[HSE] orthorhombic Cu2 S2 Sn1 Te2 Zn1 in Fmm2, at 4 gigapascals: volume = 22.9 Å³ per atom
[GAM] AlB2-type BaGa2: volume = 31.9 Å³ per atom
[MACE-MPA-0+D3(BJ) (machine-learned potential)] orthorhombic Cs2 O1 P2 S5 in Imm2: volume = 29.4 Å³ per atom
[SOGGA11] orthorhombic Ba2 Cu1 Pd1 Sn6 in Amm2: volume = 28.4 Å³ per atom
[GGA-PBEsol] In3BN4 in P-43m: volume = 12.4 Å³ per atom
[GGA-PBEsol] cubic C1 In1 Ni3 in Pm-3m: volume = 11.2 Å³ per atom
[HISS] orthorhombic Mo9 Nb1 W2 in Immm: volume = 15.6 Å³ per atom
[r²SCAN] Ge2Si3 in R3m: volume = 21.1 Å³ per atom
[GGA-PBEsol] tetragonal Eu1 La1 Po2 in P4/mmm (remark: doubtful): volume = 35.0 Å³ per atom
[HSE] Cr3Si-type Mo3Sn, biaxially strained by -0.8% in the (110) plane: volume = 16.1 Å³ per atom
[GAM] MgHg2ZnSe4 in R3m: volume = 29.4 Å³ per atom
[r²SCAN] tetragonal Ge1 Mo1 N4 Na2 in I-4, -1.6% strain applied along the [001] axis: volume = 14.1 Å³ per atom